| Compound | Space group | Functional | Result |
|---|---|---|---|
| ordered In₀.₂₅Ga₀.₂₅Al₀.₅P | No. 25 | GGA-PBEsol | low-frequency dielectric constant 11.9 |
| As₄SeO | No. 7 | PBEsol+D3(BJ) | calculated E_g 0.00 eV |
| HfZr2Nb2O10 | R-3m | GGA-PBE | crystallographic density D_x 7.229 g/cm³; mean nearest-neighbour distance 2.179 Å; lattice constant a 3.575 Å; c lattice constant 44.00 Å; mean bond length between the Nb site and its 8 nearest neighbours 2.175 Å |
| GaScMgO₄ | No. 160 | SevenNet-l3i5 (machine-learned potential) | arithmetic mean of the Voigt and Reuss shear moduli 62.86 GPa; E_Hill 165.6 GPa; elastic stiffness constant C11 233.7 GPa; elastic stiffness constant C12 120.1 GPa; elastic stiffness constant C13 106.9 GPa; elastic stiffness constant C33 227.6 GPa |